Simulation summary

As1 In2 P1 (space group P-4m2, no. 115), [001] axis strained uniaxially by +1.5%
functional: DFT (LDA)
volume: 26.6 Å3/atom

In3BN4 (space group Cmc21)
functional: DFT-PBE
remark: doubtful: the gap is so narrow that the bands may be inverted
conduction-band effective mass: 0.06 m_0

Mg1 Se3 Zn2 (space group P3m1, no. 156)
functional: DFT-PBE
bulk modulus K: 52 GPa

Ca1 Cu2 O2 (space group I41/amd, no. 141)
functional: DFT-PBE
volume: 13.6 Å3/atom

Pb2 Pd2 Yb1 (space group I4/mmm, no. 139)
functional: PET-OMat-S (machine-learned potential)
remark: doubtful: it relaxed to a cell whose proportions differ from the given one's by over 8%
volume: 24.4 Å3/atom

Bi2 O6 Sr1 (space group P-31m, no. 162), [0001] axis strained uniaxially by +1.5%
functional: HSE06@PBE
theoretical E_g (direct): 2.925 eV

Hf2 N7 Ti3 Zr2 (space group R3m, no. 160), (0001) in-plane biaxial strain of +1.5%
functional: DFT-PBEsol
average DOS within approximately ±0.4 eV of the Fermi level: 0.344 states/eV per atom

Co2 Mn1 Pd1 (space group P4mm, no. 99)
functional: PET-OMat-S (machine-learned potential)
volume: 12.8 Å3/atom

Pb1 Sb2 Si1 (space group P3m1, no. 156)
functional: DFT-PBEsol
remark: doubtful
⟨v_F⟩: 7.849 10⁵ m/s

purple plague (AuAl2) (space group Fm-3m, no. 225)
functional: optB88-vdW
C44: 48.18 GPa
VRH Poisson's ratio: 0.338
longitudinal sound velocity v_l (polycrystalline): 4.524 km s⁻¹
polycrystalline transverse sound velocity: 2.239 km s⁻¹
elastic-constant Debye temperature T_D: 282.9 K
measured: Debye temperature = 192 K (from 197Au recoil-free fraction, Mössbauer recoil-free fraction)

Pt2 S6 V1 (space group C2/m, no. 12), lattice fixed to that of VPt2Se6
functional: PBE+D3(BJ)
nearest-neighbor distance averaged over all atoms: 2.428 angstrom
mean S-site bond distance (CN = 3): 2.432 angstrom

Al2 Ni3 (space group P4/mmm, no. 123), (001) in-plane biaxial strain of +0.75%
functional: DFT-PBEsol
volume: 11.5 Å3/atom